Computed values

Compound; Symmetry; Case; Functional; Result
florenskyite (TiFeP); -; -; r²SCAN+SOC; "orbital moments (spins along a, Fe) 0.045 μB; orbital moments (spins along b, Fe) 0.043 μB"
ZrGeTe₄; Cmc2₁, #36; hydrogen at an interstitial site; DD-RSH-CAM; "transition level above valence band (+1/-1) 0.18 eV; transition level below conduction band (+1/-1) 0.50 eV"